cubic ScN / DFT-LDA / electronic DOS in a window of about ±0.2 eV centered on the Fermi energy: 0.035 states/eV per atom
Ag₄CuPdIn₂ (space group Pmm2) / DFT (PBE) / electronic DOS in a window of about ±0.2 eV centered on the Fermi energy: 0.327 states/eV per atom / arithmetic mean of the Voigt and Reuss shear moduli: 22.25 GPa / modulus of elasticity (Hill average): 61.86 GPa / ν (Hill average): 0.390 / longitudinal sound velocity v_l (polycrystalline): 3.568 km/s / isotropic aggregate V_S: 1.513 km/s